* tetragonal ordered Cd0.5Zn0.5Te (space group I-42d, #122): derived from AMSET without the carriers' screening of phonons (r2SCAN's bands fitted to HSE06's, with spin-orbit coupling), and from the phonons' Boltzmann equation (r2SCAN) figure of merit zT at 900 K and optimal hole doping, with κl scaled from its 300 K value 0.645
* triclinic Gd2Mo4O15 (space group P-1, #2): r2SCAN+U theoretical density 4.88 g/cc, formation energy ΔEcp relative to the most competing phases 1 meV atom⁻¹
* tetragonal ScZr2N3 (space group I4/mmm, #139): DFT-r2SCAN theoretical density 6.30 g/cc, formation energy ΔEcp relative to the most competing phases 5 meV atom⁻¹, density of states at the Fermi energy 0.24 per eV per atom
* orthorhombic Mn2Ir (100) (space group Cmmm, #65): DFT-r2SCAN E_surf 2.5 J/m^2
* hexagonal Zr2P (11-20) (space group P-62m, #189): DFT-r2SCAN E_surf 1.8 J/m^2
* monoclinic Ba7Cu5 (space group C2/m, #12): DFT-r2SCAN net magnetic moment μ 0.0 μB per atom
* rhombohedral ZnAlAsS (space group R3m, #160), temperature: 300: DFT-HSE06 lattice thermal conductivity along the most conductive direction at room temperature from the Boltzmann transport equation with HSE06 17.94 W m⁻¹ K⁻¹, Tr(κL)/3 of the isotope-pure crystal at room temperature from the phonon Boltzmann equation with HSE06 18.47 W m⁻¹ K⁻¹, 4-phonon scattering normalised by total scattering for heat-transporting modes at room temperature (phonon Boltzmann equation, HSE06 hybrid DFT) 11.0 %, phonon mean-free-path at a normalised accumulated thermal conductivity of 0.5 at room temperature (Peierls–Boltzmann equation, HSE06) 188.8 nm, BTE-calculated a-axis lattice thermal conductivity κL at room temperature at the HSE06 level 17.94 W m⁻¹ K⁻¹, b-axis lattice thermal conductivity at room temperature (HSE06, phonon BTE) 17.94 W m⁻¹ K⁻¹
* tetragonal ZrMo2Al4 (space group I4/mmm, #139): G0W0 from HSE06 with spin-orbit coupling signed inversion gap at the G0W0 level (negative when bands are inverted) -0.01 eV, class margin from G₀W₀ quasiparticle energies 0.01 eV